Simulation summary

We ran r2SCAN on Sr16AuTi6TaO32 (#123) and found that its volume is 13.9 Å³ per atom.
We ran r2SCAN+rVV10 on (NH4)3CuAl4(NH3)F16 (P1) and found that its volume is 8.3 Å³ per atom.